Simulation summary

With rev-vdW-DF2, we obtain for the point defect Sn_{Ga} in a sheet of GaAlSe₃ (on 1 of 6 sublattice sites) an ionisation energy of 5.72 eV.

Calculations on a (101̄0)-oriented MgCdZnS₃ surface [P6₃mc] (3.4 Å slab) with HSE03 yield an ionisation energy of 5.50 eV.

With PBEsol, we obtain for the (100) surface of Sr2MgBi2 [Cmc21] (9.7 Å film) an ionisation energy of 3.70 eV.

With r2SCAN, we obtain for a (112̄0)-oriented Cd₃STe₂ surface [P3m1] (4.4 Å slab) an ionisation energy of 5.81 eV.

With LAK, we obtain for a (112̄0)-oriented LiGeBiTe₃ surface [P3m1] (8.5 Å slab) an ionisation energy of 4.64 eV.

Calculations on a (010)-oriented RhSbO₄ surface [P2₁/c] (9.2 Å slab) with r2SCAN yield an ionisation energy of 6.37 eV.

Calculations on the (11-20) surface of Cd5S3Te2 [R3m] (6.4 Å film) with HISS yield an ionisation energy of 6.28 eV.

Calculations on the (010) surface of Sr4SbBr5 [C2/m] (6.9 Å film) with PBEsol yield an ionisation energy of 3.29 eV.

Calculations on the (100) surface of In4GaAs2Sb3 [I-4m2] (4.4 Å film) with PBEsol yield an ionisation energy of 4.67 eV.

With r2SCAN, we obtain for the point defect V_{Te} (q = 0) in a sheet of SiBiTe₃ (30-site supercell) (remark: doubtful) an ionisation energy of 5.38 eV.

Calculations on a (112̄0)-oriented PrAlH₆ surface [R3̄m] (6.3 Å slab) with PBEsol yield an ionisation energy of 4.20 eV.

Calculations on a (100)-oriented ordered In₀.₆Al₀.₄P₀.₈As₀.₂ surface [C2] (18.2 Å slab) with mTASK yield an ionisation energy of 4.51 eV.

With r2SCAN+rVV10, we obtain for a (100)-oriented CaCu₂GeS₄ surface [I4̄2m] (8.7 Å slab) an ionisation energy of 5.09 eV.

Calculations on the (010) surface of HgTl2SnI4 [C2/m] (4.6 Å film) with HSE06 yield an ionisation energy of 5.92 eV.

Calculations on a (010)-oriented ordered Sc₀.₇₅Ga₀.₂₅N surface [C2/m] (6.2 Å slab) with HSE06 yield an ionisation energy of 4.45 eV.

With N12-SX, we obtain for a 2D form of Sn₃Se₃S an ionisation energy of 5.01 eV.